monoclinic IrSnSSe3 in Pm was studied in rVV10, where its formation energy from the elements equals -0.35 eV per atom.
Within PBEsol, Sc8AsP3S4 in R-3m is found to have a formation energy from the elements of -1.82 eV per atom.
orthorhombic CuRhZr4 in Cmmm was studied in PBEsol, where its formation energy from the elements equals -0.35 eV per atom.
Within LAK, monoclinic HfCrNaTe4 in Cm (remark: doubtful: it includes the strain energy of another functional's geometry) is found to have a formation energy from the elements of -0.73 eV per atom.
Within HSE06, BaAgAuSiTe3Se in P1 is found to have a formation energy from the elements of -0.71 eV per atom.
Within BLYP, orthorhombic Pt2Sc2Ge3 in Cmcm (remark: doubtful: it includes the strain energy of another functional's geometry) is found to have a formation energy from the elements of -0.60 eV per atom.
Within LDA, tetragonal OsCs3S4 in I4/mmm (remark: doubtful: it includes the strain energy of another functional's geometry) is found to have a formation energy from the elements of -0.81 eV per atom.
Within r²SCAN, CaBi3Fe3TiO12 in R3 is found to have a formation energy from the elements of -1.93 eV per atom.
Within rSCAN, trigonal Al2BN2As in P3m1 (remark: doubtful: it includes the strain energy of another functional's geometry) is found to have a formation energy from the elements of -0.77 eV per atom.
rhombohedral NiCoTi2Si2 in R3m was studied in SevenNet-0 (machine-learned potential) (remark: doubtful: it relaxed to a cell whose proportions differ from the given one's by over 8%), where its formation energy from the elements equals -0.51 eV per atom.
cubic Ni3ZnS4 in P-43m was studied in PBEsol, where its formation energy from the elements equals -0.29 eV per atom.
monoclinic Mg3LiKO4 in Cm was studied in MACE-MPA-0+D3(BJ) (machine-learned potential), where its formation energy from the elements equals -2.46 eV per atom.
tetragonal Mn3Ta2Hf in I4/mmm (I4/mmm ordering, 67% unlike pairs) was studied in PBEsol, where its formation energy from the elements equals -0.24 eV per atom.
Within HSE06, monoclinic Al3InN3Sb in Cm is found to have a formation energy from the elements of -0.63 eV per atom.
trigonal Al2In4N3As3 in P3m1 was studied in r²SCAN, where its formation energy from the elements equals -0.14 eV per atom.
monoclinic PdCs2IClBr2 in Pm was studied in r²SCAN, where its formation energy from the elements equals -1.49 eV per atom.
trigonal InNi2CuSb in P3m1 was studied in vdW-DF-cx, where its formation energy from the elements equals 0.00 eV per atom.
In3AlN3Sb in P3m1 was studied in LDA (remark: doubtful: it includes the strain energy of another functional's geometry), where its formation energy from the elements equals -0.34 eV per atom.
Within AM05, trigonal Al2Cr3HfC2 in P3m1 is found to have a formation energy from the elements of -0.25 eV per atom.
Within PBEsol, orthorhombic BiCdAu6 in Pmm2 is found to have a formation energy from the elements of -0.05 eV per atom.
Mg3Lu4Al in P4/mmm was studied in SCAN (remark: doubtful: it includes the strain energy of another functional's geometry), where its formation energy from the elements equals -0.14 eV per atom.
orthorhombic Al3Co3MoW in Pmm2 was studied in MS-PBEl (remark: doubtful: it includes the strain energy of another functional's geometry), where its formation energy from the elements equals -0.16 eV per atom.
Within TM, orthorhombic ZnPd2Ba in Pmmn (remark: doubtful: it includes the strain energy of another functional's geometry) is found to have a formation energy from the elements of -0.45 eV per atom.
Within PBEsol, tetragonal Bi2O2Te (bismuth oxytelluride) in I4/mmm is found to have a formation energy from the elements of -0.95 eV per atom.